[DFT-r2SCAN] additional O atom in a-MoN, averaged over cells (remark: not checked against measurements; an unconverged hop may be higher; leaves out a cell with no converged saddle; a learned potential made the glass): zero-point correction to the activation energy of permeation (from triplet O2 gas) = 0.02 eV